{"formula": "NiAuBi2", "sg": "P-3m1", "case": "on the lattice of NiAuSn2", "xc": "r²SCAN+rVV10", "remark": "doubtful", "mean carrier speed at the Fermi energy [10⁵ m/s]": 8.097}
{"formula": "Y4Rh4Pb3Si", "sg": "I4mm", "xc": "PET-OMat-S (machine-learned potential)", "incompressibility [GPa]": 75}
{"formula": "LaTi2Al4", "sg": "I4/mmm", "xc": "optB88-vdW", "formation energy [eV/atom]": -0.4}
{"formula": "Hf3S5Te", "sg": "P31m", "xc": "rSCAN", "calculated lowest direct band-gap energy E_dir [eV]": 1.535}
{"formula": "AgTeO", "sg": "P1", "case": "ε_biax = -1% in the (001) plane", "xc": "PET-OMAD-S (machine-learned potential)", "remark": "doubtful: it relaxed to a cell whose proportions differ from the given one's by over 8%", "volume per atom [Å3/atom]": 19}
{"formula": "ordered In0.25Ga0.75P", "sg": "Pm", "case": "at 1.5 GPa", "xc": "PBE0", "calculated band-gap energy [eV]": 2.6}
{"formula": "CaCdGe", "sg": "P4/nmm", "xc": "DFT (PBEsol)", "incompressibility [GPa]": 54}
{"formula": "ordered Ba0.5Sr0.5Au", "sg": "P4/mmm", "xc": "LDA+SOC", "remark": "doubtful", "mean carrier speed at the Fermi energy [10⁵ m/s]": 4.225}